Calculated properties

Calculations on orthorhombic Mo2CoB2 (Immm, No. 71) with r²SCAN yield a density of 8.93 g cm⁻³, a decomposition energy (negative if stable) of -8 meV atom⁻¹, a cohesive energy per atom of 6.13 eV/atom and a density of states at the Fermi level of 0.52 per eV per atom. Calculations on rhombohedral La2CoGaO6 (R-3, No. 148) with r²SCAN+rVV10 yield a density of 7.40 g cm⁻³, a decomposition energy (negative if stable) of -2 meV atom⁻¹ and a cohesive energy per atom of 6.17 eV/atom. Calculations on tetragonal Fe11Pt5 (P4/mmm, No. 123) with r²SCAN yield a density of 12.39 g cm⁻³, a decomposition energy (negative if stable) of 41 meV atom⁻¹, a cohesive energy per atom of 5.18 eV/atom and a density of states at the Fermi level of 0.64 per eV per atom. Calculations on tetragonal CaZrN2 (I4_1/amd, No. 141) with r²SCAN yield a density of 5.03 g cm⁻³, a decomposition energy (negative if stable) of 91 meV atom⁻¹ and a cohesive energy per atom of 6.01 eV/atom. Calculations on orthorhombic In5SnSb3Te (C222_1, No. 20) with r²SCAN+rVV10 yield a density of 5.60 g cm⁻³, a decomposition energy (negative if stable) of 10 meV atom⁻¹ and a cohesive energy per atom of 2.96 eV/atom. With r²SCAN, we obtain for FeCo7 (Fm-3m) a density of 8.87 g cm⁻³, a decomposition energy (negative if stable) of 43 meV atom⁻¹, a cohesive energy per atom of 4.73 eV/atom and a density of states at the Fermi level of 0.60 per eV per atom. Calculations on triclinic Bi7TiSi8O28 (P1, No. 1) with r²SCAN yield a density of 6.24 g cm⁻³, a decomposition energy (negative if stable) of 70 meV atom⁻¹ and a cohesive energy per atom of 5.47 eV/atom. With r²SCAN, we obtain for Heusler Pd2ZrIn a density of 9.76 g cm⁻³, a cohesive energy per atom of 4.82 eV/atom and a density of states at the Fermi level of 0.655 per eV per atom. Calculations on cubic MnRh2O4 (Fd-3m, No. 227) with r²SCAN+rVV10 yield a density of 6.82 g cm⁻³, a decomposition energy (negative if stable) of 69 meV atom⁻¹ and a cohesive energy per atom of 5.06 eV/atom. With r²SCAN, we obtain for tetragonal NaTiBO4 (I-4, No. 82) a density of 2.75 g cm⁻³, a decomposition energy (negative if stable) of 59 meV atom⁻¹ and a cohesive energy per atom of 6.08 eV/atom. Calculations on orthorhombic BaMgO2 (Cmcm, No. 63) with r²SCAN yield a density of 5.11 g cm⁻³, a decomposition energy (negative if stable) of 72 meV atom⁻¹ and a cohesive energy per atom of 5.15 eV/atom. With r²SCAN, we obtain for Sr2ZnSi (P21/m) a density of 3.78 g cm⁻³, a decomposition energy (negative if stable) of 30 meV atom⁻¹, a cohesive energy per atom of 2.83 eV/atom and a density of states at the Fermi level of 0.10 per eV per atom. With r²SCAN+rVV10, we obtain for tetragonal Zn2GeSiP4 (I-4, No. 82) a density of 3.84 g cm⁻³, a decomposition energy (negative if stable) of 0 meV atom⁻¹ and a cohesive energy per atom of 3.65 eV/atom. Calculations on LuAgGe (P-62m) with r²SCAN yield a density of 10.04 g cm⁻³, a decomposition energy (negative if stable) of -57 meV atom⁻¹, a cohesive energy per atom of 4.33 eV/atom and a density of states at the Fermi level of 0.10 per eV per atom. With r²SCAN+rVV10, we obtain for cubic perovskite BaNpO3 a density of 8.13 g cm⁻³, a decomposition energy (negative if stable) of 46 meV atom⁻¹ and a cohesive energy per atom of 6.55 eV/atom. Calculations on tetragonal BaSr7Cu8F32 (I422, No. 97) with r²SCAN+U yield a density of 4.50 g cm⁻³ and a decomposition energy (negative if stable) of 5 meV atom⁻¹.